Simulation summary

Task: estimate the DFT (r2SCAN) result for ScAl3 intermetallic (space group R-3m).
Answer: bare Drude plasma energy 4.17 eV, lowest of the three principal unscreened plasma energies 3.82 eV, first (lowest) plasmon energy 15.56 eV, total solar absorptance of an opaque surface 38 %, T_lum (film thickness 10 nm) 15 % and spectral width of the indefinite-permittivity range 0.00 eV

Task: estimate the DFT (r2SCAN) result for CaLaPd intermetallic (space group P21/c).
Answer: bare Drude plasma energy 2.45 eV, lowest of the three principal unscreened plasma energies 2.27 eV, first (lowest) plasmon energy 9.89 eV, localised surface plasmon Q factor (−ε1/ε2) for 633 nm light 0.45, total solar absorptance of an opaque surface 44 % and T_lum (film thickness 10 nm) 39 %

Q: What does DFT (r2SCAN) give for CoPt2Cu intermetallic (space group R-3m)?
A: The bare Drude plasma energy is 6.96 eV, the lowest of the three principal unscreened plasma energies is 5.24 eV, the localised surface plasmon Q factor (−ε1/ε2) for 633 nm light is 0.64, the total solar absorptance of an opaque surface is 28 %, the T_lum (film thickness 10 nm) is 22 % and the spectral width of the indefinite-permittivity range is 0.00 eV.

Task: estimate the DFT (r2SCAN) result for Zr2Ti3Ru intermetallic (space group R-3m).
Answer: bare Drude plasma energy 2.85 eV, lowest of the three principal unscreened plasma energies 2.67 eV, first (lowest) plasmon energy 10.53 eV, total solar absorptance of an opaque surface 39 %, T_lum (film thickness 10 nm) 14 % and spectral width of the indefinite-permittivity range 0.00 eV